| formula | system | functional | remark | average bond length for the stretching mode [Å] |
|---|---|---|---|---|
| OH-terminated α-cristobalite SiO₂(101) with 4.9 single Si-OH groups per nm² | band of the Si-O stretch of OH bonded to Hf and Si (one mode per cell) at the reacting site after the step O-H* + HfCp(NMe2)3 → O-Hf(NMe2)3* + CpH, supercell cross-section 1.6 nm² | PBEsol | the product may have lower forms | 1.662 |